First-principles data

Crystal; System; Functional; Remark; Gibbs energy barrier at 25 °C (largest rise from the reactants or any minimum reached first) [kJ/mol]; Log10 of the Eyring rate per bond in s⁻¹ (25 °C, 1 mol/L of etchant)
the aqueous cleavage of the Ge-H bond of GeH(GeH3)2-H (a cluster model of germanium) by OH⁻; 1 further explicit water, etchant at 1 mol/L, direct path with no adduct; ωB97M-V/C-PCM//B3LYP-D4; "this method missed its lab check; with so few waters the separated reactants lie too high, so the etchant seems too reactive; ωB97M-V's barriers for Ge and SiGe are far above those from measured etch rates"; 87.6; -2.6